compound  symmetry  system  theory  remark  γ_surf [J m⁻²]
HfTiMoPd  P4mm  (110) surface, 9.1 Å film  r²SCAN+rVV10  doubtful: it includes the strain energy of another functional's geometry  2.43
HfPdSb (hafnium palladium antimonide)  Pnma  (010) facet, 8.7 Å thick film  MS-PBEl  doubtful: it includes the strain energy of another functional's geometry  1.24
CoVO4 (cobalt vanadium oxide)  C2/m  (001) facet, 11.8 Å thick film  HISS  doubtful: it includes the strain energy of another functional's geometry  1.02
NpAsS  P4/nmm  (100) facet, 9.5 Å thick film  DFT-PBEsol  -  1.29
Ta-Ir-Cu compound TaIr2Cu  I4/mmm  (100) facet, 5.9 Å thick film  PET-MAD-S 1.6 (machine-learned potential)  -  2.89
Ca3Ag2Ge4  C2/m  (010) surface, 8.7 Å film  DFT (LDA)  doubtful: it includes the strain energy of another functional's geometry  1.01
ZrTiMo2C4 (zirconium titanium molybdenum carbide)  C2/m  (010) facet, 4.6 Å thick film  DFT-r2SCAN  -  3.07
Li3LaAs2 (lithium lanthanum arsenide)  P-3m1  (10-10) facet, 11.2 Å thick film  r²SCAN+D3(BJ)  -  1.38